{"formula": "HfTi4C5", "sg": "I4/m", "case": "neutral Ti vacancy, 40-atom cell", "xc": "HSE", "density of states within about 0.4 eV of the Fermi energy [states/eV per atom]": 0.169}
{"formula": "GaAl2PAs2", "sg": "Immm", "xc": "r²SCAN", "length of lattice vector a [angstrom]": 3.628, "cell parameter along the b axis [angstrom]": 5.194, "c [angstrom]": 11.29, "density [g cm⁻³]": 4.753, "⟨dNN⟩ [angstrom]": 2.557, "separation of the closest pair of atoms [angstrom]": 2.512}
{"formula": "tetragonal SrTiO3", "sg": "I4/mcm", "case": "Pb substituting for Sr, 1 in 8", "xc": "GGA-PBEsol", "substitution energy [eV]": 4.46}
{"formula": "Ba3MgFe2O9", "sg": "P-3m1, No. 164", "case": "Vac_O^0 defect (next to 2 Fe), 30 atoms per supercell", "xc": "GAM", "total spin moment ms of the cell [μB]": 0.000, "maximum spin magnetic moment on a single atom [μB]": 3.126}
{"formula": "Ti3Co4Al", "sg": "P4/mmm, No. 123", "xc": "PBEsol+DMFT", "max. long-lived d moment (PM state) [μB]": 0.399, "maximum equal-time d-shell moment [μB]": 1.608}
{"formula": "NaN3", "sg": "R-3m", "case": "neutral O interstitial, 32-atom cell, N-rich", "xc": "HSE", "remark": "doubtful: it includes the strain energy of another functional's geometry", "defect formation enthalpy ΔHf [eV]": 0.31}
{"formula": "TiRuO3", "sg": "R-3", "case": "neutral Ti vacancy, 40-atom cell", "xc": "r²SCAN+D3(BJ)", "total spin moment ms of the cell [μB]": 2, "maximum spin magnetic moment on a single atom [μB]": 0.733}
{"formula": "SrPd2Sb", "sg": "Pnma, No. 62", "case": "(100)-oriented surface, thickness t = 11.6 Å", "xc": "r²SCAN+SOC", "electron work function [eV]": 4.15}
{"formula": "BaCu2Al3", "sg": "Cmcm, No. 63", "xc": "HSE", "density of states within about 0.4 eV of the Fermi energy [states/eV per atom]": 0.220}
{"formula": "Nb5Te4", "sg": "I4/m", "case": "(101) surface, 3.4 Å film", "xc": "PBEsol+DMFT", "max. long-lived d moment (PM state) [μB]": 0.139, "maximum equal-time d-shell moment [μB]": 1.745, "m*/m_band": 1.128}
{"formula": "ZrTiSn", "sg": "P4/nmm, No. 129", "xc": "GGA-PBEsol", "atomic volume [Å³/atom]": 20.3}
{"formula": "AgZnAsO4", "sg": "I-4, No. 82", "xc": "r²SCAN", "remark": "doubtful", "directional harmonic mean hole mass ⟨1/mh*⟩⁻¹ [m_e]": 2.166}